First-principles data

HSE06 gives the rhombohedral PdMnS2 (11-20) surface (space group R-3m) (6.2 Å film) a net spin moment of 0.76 μB/atom.
r²SCAN+SOC gives rhombohedral Ni6Fe (space group R-3) a net spin moment of 1.03 μB/atom.